Computed values

Crystal, Case, Theory, Remark, Molecular adsorption energy (negative if bound) [eV]
amorphous SiO2 with 4.1×10¹⁴ OH/cm², "H2 adsorbed on a full inhibitor layer of (dimethylamino)dimethyl(octyl)silane (bound by SiMe2(nOct)(NMe2) + H* → SiC10H23* + C2H7N; 2.8 per nm²), 1.45 nm² of surface per supercell", r2SCAN+rVV10, this method missed its lab check on layers' densities and losses; one patch of a glass that a learned potential made; the reference surface relaxed to a lower form; the slab has a lower form, -0.05
pristine TiN(100), "dicarbonyl(cyclopentadienyl)(ethyl)ruthenium adsorbed on a full inhibitor layer of aniline (bound by aniline → C6H6N* + ½ H2; 4.5 per nm²), less one molecule per cell,, 1.78 nm² of surface per supercell", optB88-vdW//r2SCAN+rVV10, not checked against measurements, -1.00
amorphous HfO2 bearing 6.7 fluorine atoms per square nanometer, "MoCl5 adsorbed, 1.19 nm² of surface per supercell", rev-vdW-DF2//r2SCAN+rVV10, not checked against measurements; one patch of a glass that a learned potential made; the slab has a lower form, -1.35
clean (110) surface of tungsten, "triethylaluminium adsorbed on a full inhibitor layer of butanethiol (bound by BuSH → C4H9S* + ½ H2; 6.1 per nm²), less one molecule per cell,, 1.48 nm² of surface per supercell", r2SCAN+rVV10, not checked against measurements; the reference layer relaxed to a lower form, -0.60
bare Cu(110), "MoO2Cl2 adsorbed, 1.08 nm² cell", RPBE//r2SCAN+rVV10, not checked against measurements; a structure isn't fully relaxed, -0.40
Ru(0001) with a (2×2) overlayer of 0.25 ML O in hcp hollow sites, "MoO2Cl2 adsorbed on a full inhibitor layer of aniline (bound by aniline → C6H6N* + ½ H2; 4.0 per nm²), 1.76 nm² of surface per supercell", rev-vdW-DF2//r2SCAN+rVV10, not checked against measurements, -0.57